First-principles data

We ran transition-state theory on RPBE//r2SCAN+rVV10 on the etch step H2O2(g) → OH (on its neighbour Si) + OH (on the site's own Si), with the surface's Si-Si (the named bond) parted, which frees SiF3(OH) (the first reaction of H2O2 near the Si-Si back bond of (*Si)SiF3; once the site has reacted with 2 HF) on Si(111), with one H on each top Si atom (1.15 nm² cell) (remark: r2SCAN+rVV10 missed its lab check on barriers; another bond may react more easily) and found that its common logarithm of the reaction frequency per free site in s⁻¹ at 25 °C, gas supplied at 1 Torr is -15.2, its common logarithm of the reaction frequency per free site in s⁻¹ at 250 °C, gas supplied at 1 Torr is -7.9 and its common logarithm of the reaction frequency per free site in s⁻¹ at 600 °C, gas supplied at 1 Torr is -3.7.